Computed values

Ni2O5S (space group I41/amd, #141) (transition: Néel) was studied in HSE06 fit to orders, where its Curie–Weiss temperature Θ_CW from a spin-model fit to HSE06 energies of magnetic orders equals 11 K. Within HSE06 fit to orders, VTi2O5 (space group C2/c, #15) (transition: Néel) is found to have a Curie–Weiss temperature Θ_CW from a spin-model fit to HSE06 energies of magnetic orders of -48 K. WMnYNaO6 (space group P21, #4) (transition: Néel) was studied in HSE06 fit to orders, where its Curie–Weiss temperature Θ_CW from a spin-model fit to HSE06 energies of magnetic orders equals -42 K. Within HSE06 fit to orders, juangodoyite Na2CuC2O6 (transition: Curie) is found to have a Curie–Weiss temperature Θ_CW from a spin-model fit to HSE06 energies of magnetic orders of 7 K. Measurements on Fe2O3 (hematite, R-3c) find a Curie-Weiss temperature of -2940 K. Within HSE06 fit to orders, Fe2O3 (space group Ia-3) (transition: Néel) is found to have a Curie–Weiss temperature Θ_CW from a spin-model fit to HSE06 energies of magnetic orders of -640 K. Within HSE06 fit to orders, V2TiO4 (space group Fd-3m, #227) (transition: Néel) is found to have a Curie–Weiss temperature Θ_CW from a spin-model fit to HSE06 energies of magnetic orders of -1301 K. When Co2SiO4 (orthorhombic, Pnma) is measured, the Curie-Weiss temperature is -65 K. γ-Co2SiO4 (transition: Curie) was studied in HSE06 fit to orders, where its Curie–Weiss temperature Θ_CW from a spin-model fit to HSE06 energies of magnetic orders equals 79 K. Within HSE06 fit to orders, ordered inverse spinel TiMn2O4 (transition: Curie) is found to have a Curie–Weiss temperature Θ_CW from a spin-model fit to HSE06 energies of magnetic orders of -271 K. CrSmTeO6 (space group P-31c, #163) (transition: Néel) was studied in HSE06 fit to orders, where its Curie–Weiss temperature Θ_CW from a spin-model fit to HSE06 energies of magnetic orders equals -23 K. delafossite FeCuO2 (transition: Néel) was studied in HSE06 fit to orders, where its Curie–Weiss temperature Θ_CW from a spin-model fit to HSE06 energies of magnetic orders equals 32 K. mullite-type Fe4Bi2O9 (transition: Néel) was studied in HSE06 fit to orders, where its Curie–Weiss temperature Θ_CW from a spin-model fit to HSE06 energies of magnetic orders equals -870 K.